Simulation summary

Task: estimate the HSE06+SOC result for holes in Sb2Se3 (space group C2/m).
Answer: Seebeck coefficient S at T = 600 K and doping concentration 1e+18 cm⁻³ 609 μV/K, Seebeck coefficient S at T = 600 K and doping concentration 1e+19 cm⁻³ 416 μV/K, Seebeck coefficient S at T = 600 K and doping concentration 1e+20 cm⁻³ 236 μV/K and Seebeck coefficient S at T = 600 K and doping concentration 1e+21 cm⁻³ 104 μV/K